Simulation summary

We ran HSE06-D3//r2SCAN+rVV10 on 1,5-cyclooctadiene adsorbed on α-cristobalite SiO2(101) with 4.9 single silanols per nm² (adsorbed as the whole molecule, 0.61 per square nanometre) (remark: the same calculation in r2SCAN+rVV10 missed its lab check) and found that its adsorption energy (negative if bound) is -0.82 eV. We ran vdW-DF2 on Si(nPr)Cl3 adsorbed on TiN(111), with a full layer of O in the places of the next N, and H on one O in three (coverage 1.08 per nm², intact) (remark: not checked against measurements; an idealized termination) and found that its adsorption energy (negative if bound) is -0.70 eV. We ran rev-vdW-DF2//r2SCAN+rVV10 on TiCl4/AlN(10-10)-(OH,H) with one OH on every top Al and one H on every top N (adsorbed as the whole molecule, 1.08 per square nanometre) (remark: not checked against measurements; the surface is metastable, as it has a lower form) and found that its adsorption energy (negative if bound) is -1.38 eV. We ran rev-vdW-DF2 on NH3 adsorbed on Ru(0001) precovered with 9.8 NH per nm² (1.02 nm² cell) (remark: this method missed its lab check on clean surfaces; the layer rearranges into a higher form than its reference, and a lower one may exist) and found that its adsorption energy (negative if bound) is -0.51 eV and its change in adsorption energy from the clean surface (positive if weaker) is 0.68 eV. We ran r2SCAN+rVV10 on ClF3 adsorbed on amorphous Si3N4 with 4.3 NH2 and 4.3 NH per nm² (coverage 0.86 per nm², intact) (remark: not checked against measurements; one small patch, and a learned potential made the glass; the surface is metastable, as it has a lower form; at best metastable, as a reacted form is lower in r2SCAN+rVV10) and found that its adsorption energy (negative if bound) is -1.53 eV. When HCl adsorbed on hydroxylated α-Al2O3(0001), with 15.3 bridging OH per nm² (coverage 0.73 per nm², intact) is calculated with rev-vdW-DF2//r2SCAN+rVV10 (remark: not checked against measurements; at best metastable, as a reacted form is lower in r2SCAN+rVV10), the adsorption energy (negative if bound) is -0.45 eV. When CF3COOH adsorbed on bare W(110) (coverage 0.88 per nm², intact) is calculated with vdW-DF2 (remark: the same calculation in r2SCAN+rVV10 missed its lab check), the adsorption energy (negative if bound) is -1.64 eV. We ran rev-vdW-DF2//r2SCAN+rVV10 on SiH2Cl2 adsorbed on a free monolayer of MoS2, with one top S in 16 missing (coverage 0.72 per nm², intact) (remark: not checked against measurements) and found that its adsorption energy (negative if bound) is -0.36 eV. We ran rev-vdW-DF2//r2SCAN+rVV10 on SO2 adsorbed on amorphous HfO2 with 6.7 OH per nm² (coverage 0.84 per nm², intact) (remark: not checked against measurements; distant slab atoms move, so it may depend on the cell's size; one small patch, and a learned potential made the glass) and found that its adsorption energy (negative if bound) is -0.87 eV. We ran r2SCAN+rVV10 on SiH4 adsorbed on bare Cu(100) (coverage 0.99 per nm², intact) (remark: this method missed its lab check; at best metastable, as a reacted form is lower in r2SCAN+rVV10) and found that its adsorption energy (negative if bound) is -0.78 eV. We ran r2SCAN+rVV10//rev-vdW-DF2 on CH2NH* on the Si-terminated hexagonal MoSi2(10-11) surface (remark: the same calculation in rev-vdW-DF2 missed its lab check) and found that its adsorption energy (negative if bound) is -2.38 eV and its formation energy (against CH4(g), NH3(g) and H2(g)) is 0.31 eV. When HNMe2 adsorbed on Ge(100)-(2×1), with one Cl on each dimer atom (adsorbed as the whole molecule, 0.78 per square nanometre) is calculated with rev-vdW-DF2//r2SCAN+rVV10 (remark: not checked against measurements), the adsorption energy (negative if bound) is -0.52 eV. When SiH4 adsorbate on 4H-SiC(000-1) with a complete C–H termination layer (adsorbed as the whole molecule, 1.02 per square nanometre) is calculated with RPBE-D3//r2SCAN+rVV10 (remark: not checked against measurements), the adsorption energy (negative if bound) is -0.20 eV. When OH over chlorinated rutile TiO2(110) bearing Cl at 2.6 nm⁻² in terminal and 2.6 nm⁻² in bridging sites (adsorbed as the whole molecule, 0.87 per square nanometre) is calculated with rev-vdW-DF2//r2SCAN+rVV10 (remark: not checked against measurements; depends on the slab's thickness; a bond of the surface opens), the adsorption energy (negative if bound) is -2.53 eV. When NH3(ads) on bare β-phase Mo2N(001) (adsorbed as the whole molecule, 0.69 per square nanometre) is calculated with RPBE (remark: the same calculation in r2SCAN+rVV10 missed its lab check; the surface is metastable, as it has a lower form), the adsorption energy (negative if bound) is -0.72 eV. When C2H2 adsorbed on hydroxylated monoclinic ZrO2(-111), with 4.5 bridging OH per nm² (coverage 0.75 per nm², intact) is calculated with RPBE-D3//r2SCAN+rVV10 (remark: not checked against measurements; a bond of the surface opens), the adsorption energy (negative if bound) is -0.42 eV. When SiF4 on the bare Cu2O(111) surface (adsorbed as the whole molecule, 0.81 per square nanometre) is calculated with rev-vdW-DF2//r2SCAN+rVV10 (remark: not checked against measurements; distant slab atoms move, so it may depend on the cell's size; the surface is metastable, as it has a lower form), the adsorption energy (negative if bound) is -0.61 eV. We ran RPA+rSE@PBEsol//r2SCAN+rVV10 on SiCl4 adsorbed on OH-terminated Si(111), with one OH on each top Si atom (adsorbed as the whole molecule, 0.87 per square nanometre) (remark: not checked against measurements; an idealized termination) and found that its adsorption energy (negative if bound) is -0.32 eV. When MoO2I adsorbed on the Mo(110) surface precovered with 8.9 × 10^14 C atoms/cm² (1.12 nm² surface supercell) is calculated with rev-vdW-DF2 (remark: this method missed its lab check on clean surfaces; the surface itself rearranges; the layer rearranges into a higher form than its reference, and a lower one may exist; the layer has a lower arrangement that the search missed; may include a further rebuilding of the surface), the adsorption energy (negative if bound) is -6.34 eV. When SrO-terminated tetragonal SrTiO3(001), hydroxylated with 3.3 two-Sr-bridging OH and 3.3 lattice OH per nm², with HfCl4 adsorbed (adsorbed as the whole molecule, 0.83 per square nanometre) is calculated with HSE06-D3//r2SCAN+rVV10 (remark: not checked against measurements; the real surface's reconstruction is left out; the surface is metastable, as it has a lower form; a bond of the surface opens), the adsorption energy (negative if bound) is -4.41 eV. We ran r2SCAN+rVV10 on Ru(EtCp)2 adsorbed on bare RuAl(110) (coverage 1.00 per nm², intact) (remark: this method missed its lab check; partly dissociated, with a bond stretched by over 18%; at best metastable, as a reacted form is lower in r2SCAN+rVV10) and found that its adsorption energy (negative if bound) is -1.92 eV. We ran rev-vdW-DF2//r2SCAN+rVV10 on Sn(NMe2)4 adsorbed on Si0.5Ge0.5(100), with OH on each dimer's Si and H on its Ge, on alternate sides of the row (coverage 0.82 per nm², intact) (remark: not checked against measurements; one random arrangement of the alloy; at best metastable, as a reacted form is lower in r2SCAN+rVV10) and found that its adsorption energy (negative if bound) is -1.09 eV. We ran RPBE-D3//r2SCAN+rVV10 on Mo(CO)6 adsorbate on hydroxylated rutile SnO2(110) with surface densities of 4.7 nm⁻² terminal OH and 4.7 nm⁻² bridging OH (adsorbed as the whole molecule, 0.78 per square nanometre) (remark: not checked against measurements; depends on the slab's thickness) and found that its adsorption energy (negative if bound) is -0.39 eV. We ran r2SCAN+rVV10 on PH3 adsorbed on hydroxylated hexagonal La2O3(0001) with 10.0 OH per nm² (adsorbed as the whole molecule, 0.83 per square nanometre) (remark: not checked against measurements; one of several forms of this termination; the surface is metastable, as it has a lower form; a bond of the surface opens) and found that its adsorption energy (negative if bound) is -0.39 eV.